In7As5S3 [R3m, #160] | r²SCAN | total magnetic moment per atom: 0.00 μ_B/atom
SrIn2Se2S2 [F222], bands: hse06, direction: fastest, kelvin: 300, field: 100, length: 50 | ensemble Monte Carlo (on r2SCAN's valleys corrected by HSE06) | MC-simulated electron mobility μn along the applied field: 200 cm²/Vs
HfIn2O5 [Pnma, #62], (013) face | r²SCAN | ionization energy: 6.75 eV
ZnIr3Gd2 [R-3m, #166], (12-32) face | r²SCAN | work function φ: 3.62 eV
PbTl4Te3 [I4/mcm, #140], temperature: 600, bands: hse06, doping: 21 | r2SCAN's bands fitted to HSE06's (with spin-orbit coupling) | Eg used (HSE06+SOC, < 0 for band overlap): 0.10 eV
RuIr2ZnGa2Ge2 [Pnn2] | r²SCAN | atomic volume: 14.9 Å^3/atom
AlInSe3 [Cmc2_1, #36] | r²SCAN | r2SCAN electronic dielectric constant: 6.98
Th3P4-type Th3As4, temperature: 300 | derived from AMSET without the carriers' screening of phonons (r2SCAN's bands fitted to HSE06's, with spin-orbit coupling), and from the phonons' Boltzmann equation (r2SCAN) | peak n-type ZT at 600 K with the lattice thermal conductivity scaled from 300 K: 0.51
Zn2CdGe3As2P4 [Fdd2, #43], (010) face | r²SCAN | E_surf: 0.70 J m-2
Nb2TiC3 [P-3m1, #164], spin-orbit: if heavy | isotropic Eliashberg theory in r2SCAN | isotropic Eliashberg Tc (r2SCAN, SOC-corrected where applicable): 9.3 K
CrRuB2O6 [R-3, #148], temperature: 300 | HSE06 | four-phonon scattering fraction for heat-carrying phonons at 300 K (BTE, HSE06): 1.9 % | HSE06 BTE mean free path Λ50 at 50% thermal conductivity accumulation at 300 K: 122.3 nm | relative increase in HSE06 κph at T = 300 K with all elements monoisotopic: 4.6 %
NiAcGe3 [I4mm, #107] | PBEsol | rigidity modulus: 55 GPa | elastic modulus (E): 139 GPa
Rb2Sc(HPO3)2Cl [P-3m1] | G₀W₀@r2SCAN (with r2SCAN's spin-orbit coupling added) | calculated minimum direct band gap (G0W0+SOC): 8.32 eV | calculated difference between the direct and fundamental band gaps (G0W0+SOC): 0.08 eV
ScCa7As2 [R-3m, #166] | r²SCAN | ΔHf: -0.60 eV/atom
PtVO4 [C2/m] | r2SCAN+U | mass density: 6.52 g cm⁻³ | formation energy with respect to competing phases: 126 meV per atom
Zr2InN [P63/mmc] | r2SCAN+rVV10 | mass density: 7.46 g cm⁻³ | formation energy with respect to competing phases: -15 meV per atom | cohesive energy: 6.12 eV/atom | density of states at the Fermi energy: 0.40 per eV per atom; vs lab value: density = 7.53 g/cm³ (hexagonal, X-ray density)
ScSbSe [P4/nmm], (111) surface | r²SCAN | E_surf: 0.57 J m-2
Ti4Ge2N7 [R3m, #160] | r²SCAN | ΔHf: -1.04 eV/atom
SnIn2MgP4 [I-42m, #121] | G₀W₀@r2SCAN (with r2SCAN's spin-orbit coupling added) | calculated minimum direct band gap (G0W0+SOC): 1.87 eV | calculated difference between the direct and fundamental band gaps (G0W0+SOC): 0.00 eV
PbSnC4N2H16I4Br2 [P1, #1] | optB86b-vdW | ΔHf: -0.35 eV/atom
Al5Mg [Cmcm, #63] | r²SCAN | imaginary part of the interband dielectric function averaged over 800–2500 nm: 112.3 | mean absorption cross section per unit volume of a small sphere in water at wavelengths from 700 to 1350 nm: 0.7 μm² per μm³ | mean absorption cross section per unit volume of a small sphere in water at wavelengths from 400 to 700 nm: 2.3 μm² per μm³
Co6NiCuB4 [Pm] | r²SCAN | maximum local moment m_max: 1.50 μ_B | saturation magnetic polarisation Js: 0.00 T | absolute value of the spin polarization at EF: 0.00 % | energy change from FM to the most stable non-FM ordering: -11 meV per magnetic atom
Te3Se3 [Cm, #8] | r2SCAN+rVV10 | calculated Eg: 0.09 eV; vs lab value: Se0.5Te0.5 (alloy, P3121): optical gap = 0.75 eV (approximate, nominal composition, optical absorption)
Mo2VCa2Rb3O12 [C2/c, #15] | r²SCAN | ΔHf: -2.60 eV/atom
SnCs5P3 [P2_1/c, #14] | r2SCAN+rVV10 | rigidity modulus: 9.8 GPa | elastic modulus (E): 25.2 GPa
WSe2 [P-6m2, #187], (0001) face | r2SCAN+rVV10 | ionization energy: 5.33 eV; vs lab value: WSe2 (P63/mmc): ionisation energy = 5.3 eV ((0001) face, photoemission)
ThRu3Si2 [P63/mcm] | r²SCAN | ΔHf: -0.77 eV/atom
Sc2Cu3YS6 [Pnma, #62] | HISS | HISS-predicted energy gap: 2.81 eV | calculated excess of the smallest direct bandgap over the fundamental bandgap at the HISS level: 0.13 eV
La4O [Pm-3m] | r2SCAN+rVV10, with independent particles | film extinction coefficient at 365 nm: 2.58 | n_film(365 nm): 0.91
InCs3Sb2 [Ibam, #72] | HSE06 | calculated direct band gap: 1.27 eV | calculated fundamental gap including spin–orbit effects: 1.17 eV
Ba4La2Zn [I4/mmm] | r²SCAN | total magnetic moment per atom: 0.00 μ_B/atom
SiBS3 [Cmc2_1, #36] | HSE06+D3 | calculated direct band gap: 2.54 eV | mass density: 2.91 g cm⁻³ | formation energy with respect to competing phases: 41 meV per atom